With TASK, we obtain for a regular Ge-Ge bond with added NH near the interface of nitrided GeO2 on Ge(001) (Ge side of interface 2, d = 1.1 Å) (remark: one site in one model; a metastable level in HSE06; a lower structure may be missing; a nearby site is lower; a lower state of another sort isn't counted; its rebonding leaves an atom further out short of a bond; the same calculation in HSE06 missed its lab check) a (+2/+1) charge transition level above the Ge VBM of 0.01 eV.